DFT results

crystal, symmetry, case, method, remark, result
zinc-blende GaAs, -, "K_Ga defect, q = -2, K relaxed off-site, no electron–phonon scattering, defect density 1e20 cm⁻³", HSE06 (partly with r2SCAN force constants) + T-matrix and Boltzmann transport, "the same calculation in r2SCAN missed its lab check on dopants that give free carriers; the defect's scattering is probably a little low; from a small supercell, whose images affect the defect strongly; rough, as an atom is too loosely held to be harmonic", mean phonon relaxation rate due to defect scattering at 0.5 THz 0.22 ns⁻¹; mean phonon relaxation rate due to defect scattering at 1 THz 12 ns⁻¹; mean phonon relaxation rate due to defect scattering at 1.5 THz 86 ns⁻¹; mean phonon relaxation rate due to defect scattering at 2 THz 110 ns⁻¹; mean phonon relaxation rate due to defect scattering at 3 THz 78 ns⁻¹; mean phonon relaxation rate due to defect scattering at 4 THz 21 ns⁻¹
splitting of surface-bound SiCl3N(C(CH3)(NCH3))(CH3) into surface-bound SiCl2N(C(CH3)(NCH3))(CH3) and one chlorine adatom on the NiSi(111) face terminated by both nickel and silicon, -, -, harmonic transition-state theory on r2SCAN+rVV10//rev-vdW-DF2, the same calculation in rev-vdW-DF2 missed its lab check on barriers, "300 °C reverse rate constant per site at unit coverages, log10(k/s⁻¹) -11.2; base-10 logarithm of the reactive sticking coefficient at 300 °C -2.3"
CH2CCH2* → CH2CCH* + H* on Ru(10-11), -, -, RPBE//rev-vdW-DF2, not checked against measurements, ΔE_rxn (species adsorbed separately) -0.48 eV
clean CoSi2(111) with the surface stacking sequence Si/Co/Si, -, "surface Si atom (bonded to 3 Co and 3 Si, and to Cl of the adsorbate; 0.2 Å below the adsorbate-free surface's top heavy atom) beside reacted ClF3 (split into Cl (on Si) and 3 × F (on Si)), surface concentration Γ = 0.91 nm⁻²", r2SCAN ΔSCF on r2SCAN+rVV10 geometries, "its lab check passed, but had no case like this; other products may be lower", "binding energy Eb of the silicon 2p3/2 level with respect to the Fermi energy after calibration to one experimental line 100.05 eV; EB(Si 2p3/2) − EB(substrate Si 2p3/2) 0.66 eV; Si 2p3/2 CLS in the initial-state approximation, relative to the substrate peak 0.58 eV; final-state contribution to the Si 2p3/2 core-level shift relative to the substrate peak 0.08 eV"
"yttrium–titanium co-doped tetragonal ZrO2 (P42/nmc), on 12.5% and 6.25% of cation sites respectively, with 3.12% of O sites vacant as compensation", -, "relaxed lattice parameters and positions (zero stress), one Zr26Y4Ti2O62 SQS, no configurational averaging", r2SCAN, the same calculation in r2SCAN+rVV10 missed its lab check; the polar phase is strongly distorted, energy relative to the polar orthorhombic Pca2_1 phase -24.0 meV per formula unit
ordered In0.125Al0.875N, No. 8, "Ir_Al defect, ordered alloy, 4b site with 4 N nearest neighbors at an average distance of 1.90 Å, Δμ_Ir = -1.17 eV and Δμ_Al = -3.06 eV relative to the elemental phases", r2SCAN with HSE06 band edges, an unsure finite-size correction; not checked against measurements, defect formation energy at the valence band maximum (q = +4) 2.71 eV; defect formation energy at the valence band maximum (q = +3) 1.97 eV; defect formation energy at the valence band maximum (q = -3) 17.29 eV; defect formation energy at the valence band maximum (q = -4) 22.18 eV
"freestanding ZrO2 membrane with (110) faces and 8 cation layers, derived from the polar oIII polymorph (Pca2_1)", -, "polar axis along c, in-plane lattice parameters relaxed, areas refer to the as-cut cell, clean surfaces", r2SCAN+rVV10, the same calculation in HSE06 missed its lab check; the k-mesh can miss a band edge, ionisation energy I from bulk Ev (mean of top and bottom faces) 6.17 eV
amorphous HfO2 with 6.7 OH per nm², -, "band of the O-H stretch of hydrogen-bonded OH bonded to Hf (one mode per cell), 1.2 nm² cell", rev-vdW-DF2, "one small patch, and a learned potential made the glass", mean bond length ⟨r⟩ of the stretching bonds 0.981 Å
SF6 on amorphous Al2O3 (7.2 F per nm²), -, "molecular adsorption, coverage 0.90 nm⁻²", HSE06-D3//r2SCAN+rVV10, "not checked against measurements; one small patch, and a learned potential made the glass; the surface is metastable, as it has a lower form", adsorbate binding energy Eb (more negative = stronger binding) -0.37 eV
the gas-phase dissociative electron attachment e⁻ + TeI3 → TeI2⁻ + I, -, -, r2SCAN-D4//ωB97X-D3(BJ), not checked against measurements, thermochemical threshold Eth(0 K) -1.92 eV
solid Zr(C7H7)(C5H4Me) (C7H7 has SMILES C1=CC=C[CH-]C=C1), -, "molecular crystal, space group P21/c, 4 formula units per primitive cell", PBE0-D4//rev-vdW-DF2, "the same calculation in rev-vdW-DF2 missed its lab check on differences between like compounds; melting and decomposition are ignored; this method overstates metal-organics' vapor pressures, on average over tenfold; a very soft mode may overstate the entropy and pressure", "log10 VP (Pa, 25 °C) 0.9; log10 VP (Pa, 75 °C) 3.0; log10 VP (Pa, 125 °C) 4.6; log10 VP (Pa, 175 °C) 5.8; sublimation temperature T_sub at a vapour pressure of 1 mmHg 325 K"
the reaction cyclo[C(CH2CH3)CHCH(O)CHCHCH]* + O* → cyclo[C(CHCH3)CHCH(O)CHCHCH]* + OH* on Mo(111), -, -, rev-vdW-DF2, not checked against measurements, ΔE_rxn (species adsorbed separately) 0.17 eV
gas-phase dissociation InMe2F → InMeF + CH3, -, -, ωB97M-V//ωB97X-D3(BJ), not checked against measurements, bond dissociation energy (BDE) at 0 K 2.70 eV
"SiH4 on the silicon-terminated PtSi(011) surface, Miller index referred to axes b < a < c", -, -, optB88-vdW//rev-vdW-DF2, the same calculation in rev-vdW-DF2 missed its lab check, adsorption energy ΔE_ads (exothermic negative) -0.28 eV
non-crystalline Si3N4 with 4.3 surface NH2 and 4.3 surface NH per square nanometer, -, "reaction N-H* + SnCl4 → N-SnCl3* + HCl, cell footprint 1.16 nm², gas pressure set to 10 Pa", transition-state theory on optB88-vdW//r2SCAN+rVV10, r2SCAN+rVV10 missed its lab check on sticking probabilities; its edge-sharing tetrahedra may be unusually reactive; one patch of a glass that a learned potential made; the saddle may be that of another motion; the slab has a lower form, "activation energy of the reaction from the adsorbed state, from the local Arrhenius slope at 250 °C 0.69 eV; common logarithm of the forward reaction rate coefficient (per second, from the adsorbed state) at 250 °C 6.9; log10(k_rev/s⁻¹) at 250 °C 12.7; log10 of the reaction probability per impingement at T = 250 °C 0.0"
α-cristobalite SiO2(101) surface with 4.9 single silanol groups per nm², -, "S atom (in Cl3HMoS; bonded to H and Mo) of the adsorbed product of the step O-MoCl4* + H2S → O-MoCl3(SH)* + HCl (earlier: MoCl5 binds at O-H and loses Cl as HCl), surface concentration Γ = 0.61 nm⁻²", HSE06 ΔSCF on r2SCAN+rVV10 geometries, "its lab check passed, but had no case like this; the product may have lower forms", binding energy Eb of the sulfur 2p3/2 level with respect to the vacuum level of the surface without adsorbates (calibrated to one measured line) 169.11 eV
amorphous In-Ga-Zn oxide (In:Ga:Zn = 10:1:1), -, "O atom (neighbours Zn at 1.95 Å (which has 4 O), In at 2.13 Å (4 O), In at 2.17 Å (5 O), In at 2.29 Å (5 O); 2.46 Å from the defect) at an O vacancy holding one H (charge +1; as H on metal; the missing O was bonded to 3 In; nearest metals In at 1.8 Å, In at 2.2 Å, In at 2.3 Å, In at 3.2 Å and In at 3.6 Å)", r2SCAN ΔSCF, "not checked against measurements; a learned potential made the glass; without the cell's charged background, about 0.2 eV higher per unit of positive charge", "O 1s chemical shift in binding energy, referenced to the average of all O sites in the defect-free film 0.53 eV"
"IrSi(011) surface step from Ir(CH2CHCH2)2* + H* to Ir(CH2CHCH2)* + CH3CHCH2* (terminating layer Si, crystal axes b < a < c)", -, -, r2SCAN+rVV10//rev-vdW-DF2, "the same calculation in rev-vdW-DF2 missed its lab check; the saddle is only one stage's, and another may be higher; DFT didn't follow the whole path", activation barrier with respect to the separately adsorbed reactants 1.41 eV
hydrolytic cleavage of Si–H by liquid water in the Si(GeH3)(OH)2–H cluster representing SiGe, -, "+3 explicit H2O, pure H2O, associative", PBE0-D3(BJ)/SMD//B3LYP-D4, this method missed its lab check, Gibbs energy of activation at 25 °C taken as the largest increase from the reactants or any preceding minimum 87.9 kJ mol⁻¹; lg(k/s⁻¹) per bond from Eyring theory in pure H2O at 25 °C -2.6
Ca2AgSi3, Fmmm, "r2SCAN structure, axes a < b < c", HSE06, -, Fermi velocity averaged over the Fermi surface 5.90 ×10⁵ m/s
bare TiN(100) surface versus an amorphous SiO2 surface with 4.1 OH per nm², -, "initial uptake of tricarbonyl(cycloheptatriene)molybdenum after the inhibitor butanethiol (100 Pa; a full layer wherever it stays), partial pressure of the precursor: 10 Pa", transition-state theory on r2SCAN+rVV10 (no better than guessing on published processes), "this method missed its lab check on sticking probabilities; first steps on ideal surfaces, not a film's selectivity; one patch of a glass that a learned potential made; the limits are for a further step that takes 1 s or no time; the slab has a lower form; this approach missed its lab check on selectivity; uptake on SiO2 may be too low; uptake on TiN(100) may be too low", lower limit of log10(uptake rate on TiN(100) / uptake rate on SiO2) at 250 °C -47.5; lower limit of log10(uptake rate on TiN(100) / uptake rate on SiO2) at 350 °C -40.2; upper limit of lg(R_TiN(100)/R_SiO2) at T = 250 °C -44.8; upper limit of lg(R_TiN(100)/R_SiO2) at T = 350 °C -35.8
gas-phase reaction Ru(EtCp)Et(CO)2 + SiH4 → Ru(EtCp)H(CO)2 + SiH3Et, -, -, r2SCAN-D4//PBE0-D3(BJ), not checked against measurements; oxidative addition wasn't searched, "HTS − ΣH(separated reactants) at 298 K, one step 287.2 kJ mol⁻¹"
Al1 Cu1, No. 12, "aluminum atoms randomly occupying copper lattice sites, concentration 12% on the copper sublattice, 6.0 per 100 sites overall", PBEsol, -, typical nearest-neighbor distance d(Cu–Cu) 2.57 Å; typical nearest-neighbor distance from Cu to Al 2.45 Å; typical nearest-neighbor distance d(Al–Al) 2.72 Å
free pair of neutral lithium and nitrogen atoms, -, "lowest state found, positive when the dipole vector (− to +) points toward N", scalar-relativistic r2SCAN, -, dipole moment at a separation of 0.05 Å -0.09 D; dipole moment at a separation of 0.07 Å -0.19 D; dipole moment at a separation of 0.1 Å -0.39 D; dipole moment at a separation of 0.125 Å -0.56 D; dipole moment at a separation of 0.15 Å -0.74 D; dipole moment at a separation of 0.2 Å -1.07 D